* tetragonal GeNbP (space group P4/nmm, tetragonal): WC calculated band gap Eg 0.00 eV
* In4Ga2P3As3 (space group P3m1), at 4 GPa: evGW0@r2SCAN calculated band gap Eg 1.13 eV